cubic BN, C_{B}–C_{B}, most stable configuration of each charge state by DFT-r2SCAN (remark: not checked against measurements) => transition level above valence band (+1/0) 3.51 eV, pressure coefficient of the transition level's height above the valence band (+1/0) 16 meV/GPa, pressure coefficient of the transition level's depth below the conduction band (+1/0) -13 meV/GPa
alpha-quartz SiO2 [P3221], Sn on Si's site next to a vacancy of Si, net spin 0 μB at charge -2 and 1 μB at charge -3 by DFT-r2SCAN (remark: the same atoms are lower as another defect; it has rearranged away from the named sites; one charge is never the lowest (negative U); an unsure charge correction; this method missed its lab check) => transition level above valence band (-2/-3) 5.94 eV, transition level below conduction band (-2/-3) 0.67 eV
monoclinic HfO2, Mg_{Hf}–Nb_{Hf}, most stable configuration of each charge state by DD-r²SCAN (remark: the pair may not be bound; its two charges lie on unlike sites or axes; not checked against measurements) => transition level above valence band (-2/-3) 5.45 eV, pressure coefficient of the transition level's height above the valence band (-2/-3) 34 meV/GPa, pressure coefficient of the transition level's depth below the conduction band (-2/-3) -26 meV/GPa
Ge, As_{Ge}–C_{Ge}, total magnetic moment 1 μB for q = 0 and 0 μB for q = -1 by DD-r²SCAN (remark: the pair isn't bound at some charges) => transition level above valence band (0/-1) 0.57 eV, transition level below conduction band (0/-1) 0.14 eV